Simulation summary

We ran PBEsol on tetragonal Ga5Mn2 [P4/mbm] (ε_biax = +1.2% in the (110) plane) and found that its a-axis length is 8.677 Å, its c-axis lattice parameter is 2.680 Å, its density is 7.547 g/cc, its mean nearest-neighbor separation is 2.590 Å, its min. Ga–1NN distance is 2.551 Å and its maximum distance from Ga to its first-shell neighbors is 2.845 Å. When unstrained Ga5Mn2 (κ, Hg5Mn2 type, P4/mbm) is measured, a = 8.8, c = 2.69 Å. When Si5GeSn4 [R3m] is calculated with r²SCAN, the a-axis length is 4.190 Å, the c-axis lattice parameter is 51.22 Å, the density is 4.400 g/cc, the mean nearest-neighbor separation is 2.451 Å, the min. Sn–1NN distance is 2.579 Å and the maximum distance from Sn to its first-shell neighbors is 2.833 Å. When trigonal VNaCs2I6 [P-3m1] is calculated with r²SCAN, the a-axis length is 8.227 Å, the c-axis lattice parameter is 7.369 Å, the density is 4.234 g/cc and the mean nearest-neighbor separation is 3.085 Å. We ran HSE06 on tetragonal GaAgTe2 [I-42d] (at p = 0.5 GPa) and found that its a-axis length is 6.352 Å, its c-axis lattice parameter is 12.10 Å, its density is 5.889 g/cc, its mean nearest-neighbor separation is 2.672 Å, its min. Ag–1NN distance is 2.785 Å and its maximum distance from Ag to its first-shell neighbors is 2.785 Å. When GaAgTe2 (chalcopyrite, I-42d) at ambient pressure is measured, a = 6.29 Å (X-ray diffraction) and the density is 6.08 g/cm³ (298 K). We ran r²SCAN on Ru4IrNiAl6 [P4mm] and found that its a-axis length is 2.980 Å, its c-axis lattice parameter is 17.64 Å, its density is 8.663 g/cc and its mean nearest-neighbor separation is 2.558 Å. When Zr6CuSn [Pm-3] (-1% uniaxial strain along [111]) is calculated with r²SCAN, the a-axis length is 5.530 Å, the density is 7.164 g/cc, the mean nearest-neighbor separation is 2.793 Å, the min. Sn–1NN distance is 3.099 Å, the maximum distance from Sn to its first-shell neighbors is 3.115 Å and the mean transverse strain ε_trans is 0.308 %. When tetragonal ordered Co3Al0.5Ga0.5 [P4/mmm] (ε_biax = +1.5% in the (110) plane) is calculated with PBEsol, the a-axis length is 3.617 Å, the c-axis lattice parameter is 6.789 Å, the density is 8.424 g/cc, the mean nearest-neighbor separation is 2.480 Å, the min. Ga–1NN distance is 2.479 Å and the maximum distance from Ga to its first-shell neighbors is 2.596 Å. When rhombohedral Sn2CdPb2S5 [R-3m] is calculated with HSE06, the a-axis length is 4.112 Å, the c-axis lattice parameter is 50.10 Å, the density is 6.277 g/cc and the mean nearest-neighbor separation is 2.884 Å. We ran r²SCAN on orthorhombic GaB2As2Sb [Imm2] (ε_biax = -0.5% in the (100) plane) and found that its a-axis length is 3.651 Å, its b-axis length is 11.15 Å, its c-axis lattice parameter is 5.234 Å, its density is 5.659 g/cc, its mean nearest-neighbor separation is 2.172 Å and its min. B–1NN distance is 2.080 Å. When triclinic Cd2Cu2Ba2Te5 [P1] (at p = 1.5 GPa) is calculated with HSE06, the a-axis length is 7.744 Å, the b-axis length is 9.150 Å, the c-axis lattice parameter is 10.90 Å, the density is 6.204 g/cc, the mean nearest-neighbor separation is 2.794 Å and the min. Cd–1NN distance is 2.757 Å. When monoclinic Cs2SiS3 [C2/m] (+3% uniaxial deformation along [100]) is calculated with HSE06, the a-axis length is 14.36 Å, the b-axis length is 7.198 Å, the c-axis lattice parameter is 10.19 Å, the density is 3.090 g/cc, the mean nearest-neighbor separation is 2.578 Å and the min. S–1NN distance is 2.073 Å. When hexagonal TaSe2 [P-6m2] is calculated with r2SCAN+D3(BJ), the a-axis length is 3.451 Å, the c-axis lattice parameter is 25.69 Å, the density is 8.494 g/cc, the mean nearest-neighbor separation is 2.593 Å, the min. Se–1NN distance is 2.591 Å and the maximum distance from Se to its first-shell neighbors is 2.595 Å. When it is measured, a = 3.43 Å (4Ha) and the density is 8.665 g/cm³ (4Ha).